Calculated properties

| Crystal | System | Functional | Remark | Change in the energy barrier on including zero-point energy [eV] | ν_0(300 °C) [s⁻¹] |
|---|---|---|---|---|---|
| outward hopping of O at the Sc termination of ScSi(010) | with c < a < b, 5.2 oxygen atoms per square nanometre adsorbed (3 per cell), the most weakly bound one diffusing from its most stable site between 2.15 and 4.3 Å deep to its most stable site up to 2.15 Å deep, the others staying on the surface | rev-vdW-DF2 | not checked against measurements; metastable, as a structure with a displaced host atom lies lower; rough, as the saddle is mainly a motion of other atoms; the saddle leads to a state with a displaced host atom | -0.02 | 7.3e+12 |